DFT results

As2 Mg3 O8 [Cmce], (130) surface by r2SCAN+U -> valence band maximum below the vacuum level 7.32 eV
pyrite-type RuS2 [Pa-3], (100) surface by r2SCAN+rVV10 -> valence band maximum below the vacuum level 5.22 eV
CdGaF5 [C2/c], (11-2) surface by r²SCAN -> valence band maximum below the vacuum level 9.32 eV
Ni3V2O8 [Cmce], (110) surface by r2SCAN+U -> valence band maximum below the vacuum level 7.52 eV